First-principles data

At the HSE06 on r2SCAN geometries level, an In atom (bonded to 5 O; 3.14 Å from the defect) at interstitial H (charge +1; as a hydroxyl; nearest metals Ga at 2.5 Å, Zn at 2.6 Å, In at 2.7 Å, In at 2.9 Å and In at 3.1 Å) in amorphous 3:1:1 indium-gallium-zinc oxide (remark: such values missed their lab check, which had only other elements; a learned potential made the glass) shows a quadrupole coupling C_Q of ¹¹⁵In of 211 MHz.

At the PBEsol ΔSCF on r2SCAN+rVV10 geometries level, a Si atom (bonded to 3 H, and to 3 Mo of the surface) of intact adsorbed Si2H6 on pristine Mo(110) (adsorbed at a surface density of 0.89 × 10¹⁴ per cm²) (remark: its lab check passed, but had no case like this; partly dissociated, with a bond stretched by over 18%; at best metastable, as a reacted form is lower) shows a core-level Si 2p3/2 binding energy (from the Fermi level, calibrated to one measured line) of 99.92 eV.